A strontium atom occupying a hafnium lattice site paired with a silicon atom occupying a hafnium lattice site (Sr_Hf–Si_Hf) in monoclinic HfO2 (P21/c) (charge -1, spin 1/2, about C1 symmetry, nucleus: Hf with 7 O at 2.01 to 2.33 Å, 2.1 Å from the atom with the most spin) was studied in r2SCAN on HSE06 geometries (remark: this charge is never the stable one; the isotropic part lacks core polarization), where its isotropic ¹⁷⁷Hf hyperfine coupling a equals -12.4 MHz and its axial ¹⁷⁷Hf hyperfine coupling b (A∥ = a + 2b) equals 0.57 MHz.